## thortveitite-type Cd2V2O7(110), t_film = 10.9 Å
GGA-PBE results
remark: doubtful: it includes the strain energy of another functional's geometry
surface energy: 0.31 J/m²